DFT results

BaIrZn2 (Cmcm) was studied in r2SCAN meta-GGA, where its bulk modulus equals 54 GPa.